Computed values

formula & symmetry & system & functional & result \\
\hline
rhombohedral PtZn3SiS2 & R-3m & - & PBEsol & DOS within ~0.2 eV of EF 0.486 states/eV per atom \\
hexagonal Ru9Pt & P-6m2 & -1% biaxial strain in the (10-10) plane & r2SCAN & DOS within ~0.2 eV of EF 0.830 states/eV per atom; ⟨σ∥⟩ (tension positive) -6.819 GPa \\